DFT results

Task: estimate the HSE result for the vacancy-Sc pair (V<sub>N</sub>–Sc<sub>Ga</sub>) in wurtzite gallium(III) nitride in P6<sub>3</sub>mc (charge +2, spin 1/2, about Cs symmetry, nucleus: N with 4 Ga at 1.90 to 1.98 Å, 3.73 Å from the atom with the most spin, mean of 4 alike).
Answer: smallest-magnitude principal value of the ¹⁴N hyperfine tensor 4.02 MHz, intermediate-magnitude principal value of the ¹⁴N hyperfine tensor 4.08 MHz, A(¹⁴N) principal value (largest in magnitude) 9.36 MHz and core-polarization correction to the ¹⁴N Fermi-contact hyperfine coupling -1.61 MHz

Q: What does HSE give for the H-C pair (H<sub>i</sub>–C<sub>B</sub>) in boron nitride in F-43m (charge -1, spin 1/2, about Cs symmetry, nucleus: N with 3 B at 1.48 to 1.49 Å, 1.96 Å from the atom with the most spin) (remark: this charge is never the stable one)?
A: The smallest-magnitude principal value of the ¹⁴N hyperfine tensor is 65.7 MHz, the intermediate-magnitude principal value of the ¹⁴N hyperfine tensor is 65.8 MHz, the A(¹⁴N) principal value (largest in magnitude) is 110 MHz and the core-polarization correction to the ¹⁴N Fermi-contact hyperfine coupling is -13.6 MHz.

Q: What does HSE give for Al-site Re (Re<sub>Al</sub>) in wurtzite aluminum nitride in P6<sub>3</sub>mc (charge -1, spin 5/2, about C3v symmetry, nucleus: N with 3 Al at 1.84 to 1.85 Å and 1 Re at 2.15 Å, 2.15 Å from the atom with the most spin, mean of 3 alike)?
A: The smallest-magnitude principal value of the ¹⁴N hyperfine tensor is 1.72 MHz, the intermediate-magnitude principal value of the ¹⁴N hyperfine tensor is 2.25 MHz, the A(¹⁴N) principal value (largest in magnitude) is 2.37 MHz and the core-polarization correction to the ¹⁴N Fermi-contact hyperfine coupling is -1.27 MHz.